Calculated properties

Crystal & Symmetry & Case & Method & Remark & Result & lab value \\
\hline
ordered Cd0.5Hg0.5S0.25Se0.75 & No. 6 & - & r2SCAN-L & - & E_form -0.44 eV atom⁻¹ & - \\
CrMo2Fe6Si3 & Immm & - & r2SCAN meta-GGA & doubtful: it relaxed to a cell whose proportions differ from the given one's by over 8% & net magnetization 0.36 μB per atom & - \\
GeTe2 & No. 43 & - & PET-OMat-S+D3(BJ) (machine-learned potential) & - & V/N 35.0 Å³ per atom & - \\
SnPtS4 & No. 74 & at the lattice parameters of SnPtSe4 & DFT (PBEsol) & - & calculated Eg (direct) 1.159 eV & - \\
ordered K2NaAs0.5P0.5 & No. 187 & - & r2SCAN meta-GGA & - & frequency of the lowest Γ-point optical mode (negative values denote imaginary frequencies) 60.54 1/cm & - \\
CeFeGe3 & No. 107 & at p = 2.5 GPa & r2SCAN meta-GGA & - & volume change -2.176 % & - \\
LaCuGa2 & No. 166 & - & LAK & - & density of states N(E) averaged over approximately EF ± 0.2 eV 0.449 states/eV per atom; average electron speed at the Fermi level 5.653 10⁵ m/s & - \\
Hf2Si & I4/mcm & +2.4% biaxial strain in the (001) plane & r2SCAN meta-GGA & - & lattice parameter a 6.717 Å; unit-cell edge length c 5.108 Å; D_calc 11.10 g cm⁻³; average nearest-neighbour interatomic distance 2.744 Å; shortest Hf–X distance (X in the first shell) 2.840 Å; longest Hf–X distance (X = first-shell neighbor) 3.587 Å & unstrained Hf2Si (C16, I4/mcm): density 11.7 g/cm³ (X-ray density); unstrained Hf2Si (tetragonal, I4/mcm): a = 6.48, c = 5.21 Å \\
LaRhSi & No. 129 & - & r2SCAN meta-GGA & - & D_calc 6.794 g cm⁻³; average nearest-neighbour interatomic distance 2.653 Å; lattice parameter a 4.079 Å; unit-cell edge length c 7.928 Å; average nearest-neighbor distance at the 4-coordinate Rh site 2.427 Å & - \\
HfZr2S3Se3 & No. 156 & - & rVV10 & - & C13 11.49 GPa; C33 43.00 GPa; C44 10.41 GPa; Poisson's ratio (Voigt–Reuss–Hill average) 0.241 & - \\
Fr2KScBr2Cl4 & No. 139 & - & HSE06 hybrid DFT & - & calculated Eg (direct) 5.211 eV & - \\
Ca2Sc2O5 & No. 123 & - & B3LYP & - & calculated Eg (direct) 4.192 eV & - \\
ordered K2PtSTe0.5Se0.5 & No. 8 & - & DFT (PBEsol) & - & frequency of the lowest Γ-point optical mode (negative values denote imaginary frequencies) 54.60 1/cm & - \\
GeSi2 & No. 74 & - & DFT (PBEsol) & - & frequency of the lowest Γ-point optical mode (negative values denote imaginary frequencies) 96.40 1/cm; average κL at room temperature 43.96 W/(m·K); κl,avg (300 K, no isotope scattering) 48.79 W/(m·K) & - \\
Bi2Sb4O8S & P-1 & - & HSE06 hybrid DFT & - & V/N 21.7 Å³ per atom & - \\
AcGaF6 & No. 166 & at p = 16 GPa & DFT (PBEsol) & - & frequency of the lowest Γ-point optical mode (negative values denote imaginary frequencies) -124.6 1/cm & - \\